First-principles data

YGaGeO5 (space group Pbam), spin polarization neglected by r²SCAN → computed direct band gap 4.30 eV
antimonic oxide (space group P-1) by r²SCAN → computed direct band gap 2.16 eV